| crystal | space group | method | result |
|---|---|---|---|
| monoclinic PdBr2 (palladium(II) bromide) | C2/c | r2SCAN+rVV10 shifted to the HSE06 gap | n (E ∥ b, λ = 589 nm) 2.10; refractive index at 589 nm for light polarized along c 2.93; index of refraction for 589 nm light polarized perpendicular to the bc-plane 3.00 |
| orthorhombic Ba2MgAsP | Cmc2_1 | r2SCAN+rVV10 | pressure coefficient of the band gap dE_g/dP -27.2 meV/GPa; theoretical volume deformation potential of the band gap aV 1.09 eV; bulk modulus 40.1 GPa |
| AgMnTe3 | R-3 | HSE06 | theoretical bandgap energy 0.00 eV |
| SrGa2 | P6/mmm | r²SCAN | shear modulus G 36.8 GPa; Young's modulus E 87.8 GPa; Poisson's ratio (μ) 0.19; density 4.90 g/cm^3; bulk modulus 46.5 GPa; elastic anisotropy index Aᵁ 0.31 |
| monoclinic MgGa2I8 | C2/m | r2SCAN+rVV10 | energy offset between the first and second valence bands 0.00 eV |
| monoclinic KNbO(P2O7) | P2_1/c | r²SCAN | avg. Bader vol. (K) 20.8 Å3; avg. Bader vol. (Nb) 9.3 Å3; avg. Bader vol. (P) 2.9 Å3; avg. Bader vol. (O) 17.0 Å3 |
| orthorhombic VOI2 | Immm | r2SCAN+U+rVV10 | magnitude of the V spin magnetic moment with spin-orbit coupling 1.07 μB; magnitude of the O spin magnetic moment with spin-orbit coupling 0.18 μB |
| monoclinic K2UZrS4 | P2/m | r²SCAN | formation enthalpy -1.76 eV/atom |
| tetragonal TiMnCu4Al2 | P4/mmm | r²SCAN | magnetic moment at the Ti site 0.16 μB; magnetic moment at the Mn site 3.82 μB |
| monoclinic Ti6RhIr5 | C2/m | r²SCAN | formation enthalpy -0.92 eV/atom |
| orthorhombic Ag2GeS3 | Cmc2_1 | r²SCAN | pressure coefficient of the band gap dE_g/dP 31.9 meV/GPa; theoretical volume deformation potential of the band gap aV -1.77 eV; theoretical slope of the minimum direct gap vs. ln(V/V0) -2.21 eV; bulk modulus 55.6 GPa |
| hexagonal La2Pd2GeP | P-6m2 | r²SCAN | Ge 4s electron count per atom (filled states) 1.4; band center ε_4s − EF of occupied Ge states -8.37 eV; Ge 4p electron count per atom (filled states) 3.1; band center ε_4p − EF of occupied Ge states -2.00 eV; P 3p electron count per atom (filled states) 3.8; band center ε_3p − EF of occupied P states -2.95 eV |